Simulation summary

According to optB88-vdW, InGaAl2Sb4 (C2/m) has an electronic density of states near the Fermi level (within about 0.4 eV) of 0.533 states/eV per atom.

At the r²SCAN level, BaCa2La (P4/mmm) shows a bulk elastic modulus of 16 GPa.

According to r²SCAN, Ni5SiAs (P4/mmm) (+0.5% uniaxial strain along [001]) has a ⟨ε_⊥⟩ of -0.219 %.

At the r²SCAN level, AlZrSiN (P6_3mc) (constrained to the AlTiSiN lattice) (remark: doubtful: the average over energy may be far from the value at the Fermi level itself, and can even change the other way) shows an electronic density of states near the Fermi level (within about 0.2 eV) of 0.503 states/eV per atom.

According to optB88-vdW, AgCuMn2O4 (P-6m2) (remark: not the ground state) has a net magnetization of 1.0 μB/atom.

According to r²SCAN, MgZnO2 (R3m) (at 10 GPa) has an a-axis lattice constant of 3.164 angstrom, a unit-cell edge length c of 15.37 angstrom, a density of 4.549 g cm⁻³, an average nearest-neighbor distance of 1.926 angstrom, a smallest first-neighbour distance of oxygen of 1.920 angstrom and a maximum first-shell O–neighbour separation r_max of 1.945 angstrom.

At the PET-OMAD-S (machine-learned potential) level, WPd3Cu2 (P4/mmm) (remark: without LO-TO splitting) shows a highest-frequency Γ mode without LO–TO splitting of 234 cm⁻¹.

At the r²SCAN level, CsCaP (P4/nmm) (under an applied pressure of 8 GPa) shows a volumetric strain of -18.98 %.

According to HSE, HfZrNiS4 (Cm) (+1% biaxial strain parallel to (001)) has an atomic volume of 19 Å³/atom.

At the GGA-PBEsol level, Pd5Sn7 (I4mm) shows a bulk elastic modulus of 104 GPa.

According to GAM, MnVCo6Ga4 (C2/m) (remark: doubtful) has an electronic density of states near the Fermi level (within about 0.4 eV) of 0.746 states/eV per atom, a spin polarization near the Fermi level of -5.44 % and a largest local magnetic moment (spin contribution) of 3.450 Bohr magnetons.

According to r²SCAN, Al2InB2As5 (Cm) has an average distance d_avg from Al to the 4 nearest atoms of 2.441 angstrom and an average distance d_avg from In to the 4 nearest atoms of 2.589 angstrom.

At the PET-OMAD-S (machine-learned potential) level, Hg7S5Se2 (R3m) shows a ΔE_f of -0.2 eV per atom.

According to PET-MAD-S 1.6 (machine-learned potential), ZnSe (-1% biaxial strain parallel to (110)) has a direction-averaged lattice contribution to the thermal conductivity at room temperature of 23.26 W/m·K and a direction-averaged lattice contribution to the thermal conductivity at room temperature with every element isotopically pure of 24.77 W/m·K. Measurements on unstrained ZnSe (F-43m) find a thermal conductivity of 0.19 W/(cm K) (300 K, lattice part).

According to GGA-PBEsol, antiperovskite Sr3SnO has a ΔE_f of -1.6 eV per atom.

According to r²SCAN, Cd3HgBe2Te6 (P3m1) has a minimum optical phonon frequency ω_min at the Γ point (imaginary modes negative) of 16.38 cm⁻¹.

At the AM05 level, TiSnTe4 (P2221) (remark: doubtful: it includes the strain energy of another functional's geometry) shows a ΔE_f of -0.3 eV per atom.

At the PET-MAD-S 1.6+D3(BJ) (machine-learned potential) level, NaCl-type CdS (-0.5% [110] uniaxial strain) shows a strain-induced change in total energy of 0.169 meV per atom and a tension-positive uniaxial stress of -0.530 GPa.

At the HSE level, In2Al2PAs3 (P-4m2) (+1% biaxial strain in the (110) plane) (remark: without LO-TO splitting) shows a highest-frequency Γ mode without LO–TO splitting of 375 cm⁻¹.

At the BLYP level, Rb2KTeH (P4/mmm) shows an atomic volume of 37 Å³/atom.

According to GGA-PBEsol, KNaLiAsS4 (I-4) has a direction-averaged hole mass m_h (harmonic mean) of 1.680 m0, a highest phonon frequency at q = 0 for the cell used in the calculation of 400.9 cm⁻¹, a ΔE_mix vs. I-42m KNa2AsS4 and I-42m KLi2AsS4 of -10.49 meV per atom, a polycrystalline shear modulus in the Voigt-Reuss-Hill approximation of 12.29 GPa, a modulus of elasticity (Hill average) of 31.89 GPa and a ν_VRH of 0.297.

According to HSEsol, SrSbAs (P3m1) (constrained to the BaSbAs lattice) has a calculated band gap of 0.0 eV.

According to r²SCAN, K2TaNbO6 (Imm2) has an a-axis lattice constant of 5.675 angstrom, a b lattice parameter of 7.960 angstrom, a unit-cell edge length c of 5.687 angstrom, a density of 5.793 g cm⁻³, an average nearest-neighbor distance of 2.095 angstrom and a smallest first-neighbour distance of oxygen of 1.907 angstrom.

At the MACE-MPA-0 (machine-learned potential) level, Ag2HgGeTe2S2 (C2) shows a bulk elastic modulus of 37 GPa.

At the HSE level, SrCa2NAs (P4/mmm) (constrained to the SrCa2NSb lattice) shows an average nearest-neighbor distance of 2.670 angstrom and an avg. NN distance at the As site (12 neighbors) of 3.515 angstrom.

According to rSCAN, Ta2Ti2GeSi (P4mm) has an electronic density of states near the Fermi level (within about 0.2 eV) of 0.538 states/eV per atom.

According to SevenNet-0+D3(BJ) (machine-learned potential), Pb2AlTaO6 (Fm-3m) has a polycrystalline shear modulus in the Voigt-Reuss-Hill approximation of 86.45 GPa, a modulus of elasticity (Hill average) of 224.5 GPa, an elastic constant C11 of 279.7 GPa, an elastic constant C12 of 138.7 GPa, an elastic constant C44 of 99.04 GPa and a ν_VRH of 0.298.

According to GGA-PBEsol, In2NAs (P3m1) (remark: doubtful) has an intraband plasma frequency ω_p (E ∥ c) of 1.774 eV.

According to GGA-PBEsol, MgIn4GaO8 (R3m) has a longitudinal wave speed c_L in a polycrystal of 5.800 km/s, a shear sound speed (polycrystalline) of 2.863 km/s and an elastic Debye temperature θ_D of 407.9 K.

According to GGA-PBEsol, CdHg3Te4 (I-42m) has a minimum optical phonon frequency ω_min at the Γ point (imaginary modes negative) of 21.04 cm⁻¹.

At the r²SCAN level, GaZn2Ge (R3m) (constrained to the GaAl2Ge lattice) shows an average nearest-neighbor distance of 2.651 angstrom and an avg. NN distance at the Zn site (7 neighbors) of 2.676 angstrom.

According to GGA-PBEsol, Mg4SrEr (I-4m2) has a calculated band gap of 0.0 eV.